DFT results

Within HSE06 on r²SCAN geometries, a Ga atom (bonded to 4 O; 2.68 Å from the defect) at interstitial H (charge +1; as a hydroxyl; nearest metals Ga at 2.5 Å, Ga at 2.7 Å, In at 2.8 Å, Ga at 3.3 Å and Ga at 3.9 Å) in InGaZnO4 in a low-density amorphous state at 4.75 g/cm³ (remark: such values missed their lab check; a learned potential made the glass; includes a lasting rearrangement of the glass) is found to have a ⁷¹Ga quadrupole coupling constant (C_Q) of -27.9 MHz.
A Ga atom (bonded to 4 O at 1.78 to 1.90 Å) in amorphous indium-gallium oxide (3:1 In:Ga) (pristine structure from quench run 4) was studied in HSE06 on r²SCAN geometries (remark: such values missed their lab check; a learned potential made the glass), where its ⁷¹Ga quadrupole coupling constant (C_Q) equals -19.2 MHz.
A Ga atom (neighbours O at 1.86, 1.88, 1.95 and 2.02 Å; H at 1.74 Å; nearest metal Ga at 2.86 Å; 1.63 Å from the defect) at an O vacancy holding two H (charge +2; as one H on metal and a hydroxyl; the missing O was bonded to 3 Ga; nearest metals Ga at 1.6 Å, Ga at 2.0 Å, Ga at 2.7 Å, Ga at 3.4 Å and Ga at 3.4 Å) in amorphous gallium-zinc oxide (2:1 Ga:Zn) was studied in HSE06 on r²SCAN geometries (remark: such values missed their lab check; a learned potential made the glass; includes a lasting rearrangement of the glass), where its ⁷¹Ga quadrupole coupling constant (C_Q) equals 24.9 MHz and its EFG tensor asymmetry equals 0.29.
A Ga atom (bonded to 4 O; 3.77 Å from the defect) at an O vacancy (charge +2; the missing O was bonded to 3 Ga; nearest metals Ga at 1.7 Å, Ga at 1.9 Å, Zn at 3.1 Å, Zn at 3.3 Å and Ga at 3.4 Å) in non-crystalline In–Ga–Zn oxide with [In]:[Ga]:[Zn] = 1:3:2 was studied in r2SCAN (remark: such values missed their lab check; a learned potential made the glass; includes a lasting rearrangement of the glass), where its ⁷¹Ga quadrupole coupling constant (C_Q) equals -10.2 MHz and its EFG tensor asymmetry equals 0.52.
Within HSE06 on r²SCAN geometries, a Ga atom (bonded to 4 O at 1.80 to 1.93 Å) in amorphous Ga2O3 (a-Ga2O3) (pristine structure from quench run 2) (remark: such values missed their lab check; a learned potential made the glass) is found to have a ⁷¹Ga quadrupole coupling constant (C_Q) of 20.2 MHz.
A Ga atom (bonded to 4 O at 1.82 to 1.89 Å) in non-crystalline In–Ga–Zn oxide with [In]:[Ga]:[Zn] = 2:1:1 (pristine structure from quench run 4) was studied in r2SCAN (remark: such values missed their lab check; a learned potential made the glass), where its ⁷¹Ga quadrupole coupling constant (C_Q) equals 8.5 MHz and its EFG tensor asymmetry equals 0.37.
A Ga atom (bonded to 4 O; to 5 O without the defect; 2.19 Å from the defect) at an O vacancy holding two H (charge +2; as one H on metal and a hydroxyl; the missing O was bonded to 1 In, 2 Ga and 1 Zn; nearest metals Ga at 1.7 Å, Ga at 2.2 Å, In at 2.4 Å, Zn at 2.5 Å and Zn at 3.6 Å) in amorphous In-Ga-Zn oxide (In:Ga:Zn = 1:2:1) was studied in LAK on r²SCAN geometries (remark: such values missed their lab check; a learned potential made the glass; the sign means little, as η is near 1), where its ⁷¹Ga quadrupole coupling constant (C_Q) equals 18.6 MHz.
A Ga atom (bonded to 4 O; 2.76 Å from the defect) at an O vacancy holding two H (charge +2; as one H on metal and a hydroxyl; the missing O was bonded to 1 In, 1 Ga and 2 Zn; nearest metals Zn at 1.8 Å, Zn at 2.0 Å, Ga at 2.2 Å, In at 2.9 Å and Zn at 3.3 Å) in non-crystalline In–Ga–Zn oxide with [In]:[Ga]:[Zn] = 2:1:2 was studied in LAK on r²SCAN geometries (remark: such values missed their lab check; a learned potential made the glass), where its ⁷¹Ga quadrupole coupling constant (C_Q) equals -13.3 MHz.
A Ga atom (bonded to 4 O; 3.82 Å from the defect) at an O vacancy (charge 0; the missing O was bonded to 2 In and 2 Zn; nearest metals In at 1.8 Å, In at 2.2 Å, Zn at 2.4 Å, Zn at 3.0 Å and Zn at 3.4 Å) in amorphous In-Ga-Zn oxide (In:Ga:Zn = 1:1:4) was studied in LAK on r²SCAN geometries (remark: such values missed their lab check; a learned potential made the glass; it may ionize in a larger cell), where its ⁷¹Ga quadrupole coupling constant (C_Q) equals -10.4 MHz.
Within LAK on r²SCAN geometries, a Ga atom (bonded to 4 O; 3.28 Å from the defect) at an O vacancy holding two H (charge 0; as two H on metals; the missing O was bonded to 2 In and 1 Zn; nearest metals In at 2.0 Å, Zn at 2.3 Å, In at 2.4 Å, Ga at 2.8 Å and Ga at 3.4 Å) in non-crystalline In–Ga–Zn oxide with [In]:[Ga]:[Zn] = 3:2:1 (remark: such values missed their lab check; a learned potential made the glass; the sign means little, as η is near 1) is found to have a ⁷¹Ga quadrupole coupling constant (C_Q) of 10.5 MHz.
A Ga atom (with a share of the trapped electrons; neighbours O at 1.92, 1.95 and 2.05 Å; nearest metal In at 2.72 Å; 3.22 Å from the defect) at interstitial H (charge -1; as a hydroxyl; nearest metals Zn at 2.6 Å, In at 2.7 Å, In at 2.8 Å, In at 3.0 Å and Ga at 3.2 Å) in non-crystalline In–Ga–Zn oxide with [In]:[Ga]:[Zn] = 2:2:1 was studied in LAK on r²SCAN geometries (remark: such values missed their lab check; a learned potential made the glass; metals trap two of the electrons, and in HSE06 such forms are almost never as stable as charge +1; includes a lasting rearrangement of the glass), where its ⁷¹Ga quadrupole coupling constant (C_Q) equals -35.3 MHz and its EFG tensor asymmetry equals 0.36.
Within HSE06 on r²SCAN geometries, a Ga atom (bonded to 4 O at 1.83 to 1.86 Å) in non-crystalline In–Ga–Zn oxide with [In]:[Ga]:[Zn] = 3:1:2 (pristine structure from quench run 1) (remark: such values missed their lab check; a learned potential made the glass) is found to have a ⁷¹Ga quadrupole coupling constant (C_Q) of -11.5 MHz.
A Ga atom (neighbours O at 1.85, 1.85 and 1.89 Å; H at 1.60 Å; nearest metal Zn at 2.89 Å; 1.6 Å from the defect) at interstitial H (charge -1; as H on metal; nearest metals Ga at 1.6 Å, Zn at 2.0 Å, In at 2.7 Å, Zn at 3.0 Å and Zn at 3.3 Å) in non-crystalline In–Ga–Zn oxide with [In]:[Ga]:[Zn] = 4:2:3 was studied in r2SCAN (remark: such values missed their lab check; a learned potential made the glass; usually not the lowest form at this charge; the sign means little, as η is near 1), where its ⁷¹Ga quadrupole coupling constant (C_Q) equals 26.4 MHz and its EFG tensor asymmetry equals 0.92.
Within HSE06 on r²SCAN geometries, a Ga atom (bonded to 4 O; 3.91 Å from the defect) at interstitial H (charge -1; as a hydroxyl; nearest metals Zn at 2.5 Å, Zn at 2.6 Å, Zn at 2.7 Å, Zn at 3.0 Å and Zn at 3.0 Å) in amorphous gallium-zinc oxide (1:5 Ga:Zn) (remark: such values missed their lab check; a learned potential made the glass; it may ionize in a larger cell; metals trap two of the electrons, and in HSE06 such forms are almost never as stable as charge +1) is found to have a ⁷¹Ga quadrupole coupling constant (C_Q) of 10.8 MHz.
Within r²SCAN with semicore states, a Ga atom (bonded to 4 O at 1.80 to 1.89 Å) (the lower in coupling of 2 such) in amorphous In-Ga-Zn oxide (In:Ga:Zn = 1:3:6) (defect-free, quenched sample 2) (remark: such values missed their lab check; a learned potential made the glass) is found to have a ⁷¹Ga quadrupole coupling constant (C_Q) of -10.7 MHz.
A Ga atom (bonded to 5 O; 2.37 Å from the defect) at interstitial H (charge +1; as a hydroxyl; nearest metals Ga at 2.4 Å, Zn at 2.4 Å, Ga at 2.6 Å, Ga at 3.1 Å and Ga at 3.2 Å) in amorphous gallium-zinc oxide (5:1 Ga:Zn) was studied in LAK on r²SCAN geometries (remark: such values missed their lab check; a learned potential made the glass), where its ⁷¹Ga quadrupole coupling constant (C_Q) equals -10.2 MHz.